First-principles data

* free-standing (101) slab of polar orthorhombic (Pca21) ZrO2 with 8 cation layers, top and bottom surfaces each losing 3 O per 37 Å² cell and gaining 2 F per O lost, polar direction c: r²SCAN+rVV10 (remark: not checked against measurements; it may have no barrier to the lower form; only metastable) layer-averaged bond length for cation layer 7 (layer 1 at the positive polar face) 2.138 angstrom, layer-averaged bond length for cation layer 8 (layer 1 at the positive polar face) 2.066 angstrom
* isolated slab with 7 metal-atom layers built from bulk antipolar Pbca Hf0.5Zr0.5O2 in the (011) orientation, indexing cell: 10.0 × 5.2 × 5.1 Å, cation order: alternating Hf/Zr planes, adsorbates: none: r²SCAN+rVV10 (remark: not checked against measurements) average bond length in cation layer 7 from the surface with the higher vacuum level 2.041 angstrom
* free-standing (100) slab of tetragonal (P42/nmc) HfO2 with 8 cation layers, hkl for a 3.6 × 3.6 × 5.2 Å cell, 3 O_ads (peroxo) per 37 Å² cell per side: r²SCAN+rVV10 (remark: not checked against measurements; it may have no barrier to the lower form; only metastable) average bond length in cation layer 7 from the surface with the higher vacuum level 2.129 angstrom, average bond length in cation layer 8 from the surface with the higher vacuum level 2.135 angstrom